Compound  Symmetry  Theory  Remark  Maximum zone-center phonon frequency (no LO-TO splitting) [cm^-1]
PdNi₂  C2/c  PET-OMat-S (machine-learned potential)  without LO-TO splitting  264
GaAlB₂N₄  Cm  PET-OMat-S+D3(BJ) (machine-learned potential)  without LO-TO splitting  1016
In₃Al₂P₃As₂  Cm  PET-OMat-S (machine-learned potential)  without LO-TO splitting  406
Ta₂NbC₃  P3̄m1  SevenNet-0 (machine-learned potential)  without LO-TO splitting  580
Ga₃Al₂As₃Sb₂  I4̄m2  SevenNet-0 (machine-learned potential)  without LO-TO splitting  314
CuSn4  Ccce  r2SCAN  without LO-TO splitting  150
Ge₃SSeTe  Cm  MACE-MPA-0 (machine-learned potential)  without LO-TO splitting  234
Co6MoSi6  P6/mmm  PET-OMat-S (machine-learned potential)  without LO-TO splitting  494
GaBP₂  P3m1  PET-MAD-S 1.6 (machine-learned potential)  without LO-TO splitting  715
HfZr₄O₁₀  I4/m  MACE-MPA-0 (machine-learned potential)  without LO-TO splitting  628
GaAlNP  P3m1  PBE  without LO-TO splitting  527
AgCuAl2  P-6m2  EAM (force field)  doubtful: it relaxed to a cell whose proportions differ from the given one's by over 8%; without LO-TO splitting  275